DFT results

Within HSE06 on r2SCAN geometries, a Ga atom (bonded to 4 O; 3.53 Å from the defect) at an O vacancy holding one H (charge +1; as H on metal; the missing O was bonded to 1 In, 2 Ga and 1 Zn; nearest metals Ga at 1.9 Å, Ga at 2.2 Å, In at 2.3 Å, Zn at 2.5 Å and Ga at 3.0 Å) in low-density amorphous structure of InGaZnO4 at 4.75 grams per cubic centimetre (remark: such values missed their lab check; a learned potential made the glass) is found to have a nuclear quadrupole coupling constant C_Q of ⁷¹Ga of 10.5 MHz.
A Ga atom (bonded to 4 O; 3.52 Å from the defect) at an O vacancy holding one H (charge +1; as H on metal; the missing O was bonded to 3 Ga; nearest metals Ga at 1.8 Å, Ga at 2.0 Å, Ga at 2.9 Å, Ga at 3.0 Å and Ga at 3.4 Å) in amorphous Ga2O3 was studied in HSE06 on r2SCAN geometries (remark: such values missed their lab check; a learned potential made the glass), where its nuclear quadrupole coupling constant C_Q of ⁷¹Ga equals -13.1 MHz.
Within HSE06 on r2SCAN geometries, a Ga atom (bonded to 4 O at 1.83 to 1.91 Å) in amorphous phase of In-Ga-Zn-O with 1:3:2 cation stoichiometry (pristine, quenched model 7) (remark: such values missed their lab check; a learned potential made the glass) is found to have a nuclear quadrupole coupling constant C_Q of ⁷¹Ga of -14.3 MHz.